{"compound": "bixbyite In2O3", "space_group": "Ia-3", "system": "Sn on In's site next to interstitial O, charge 0, spin 1/2, on the In site with 6 O at a mean 2.19 Å, about C1 symmetry, nucleus: In with 6 O at 2.11 to 2.22 Å, 2.11 Å from the atom with the most spin", "method": "HSE", "remark": "this charge is never the stable one; the isotropic part lacks core polarization", "smallest-magnitude principal component of the indium-115 hyperfine interaction [MHz]": -73.6, "principal ¹¹⁵In hyperfine coupling constant of intermediate magnitude [MHz]": -74.2, "principal ¹¹⁵In hyperfine coupling constant of largest magnitude [MHz]": -80.5}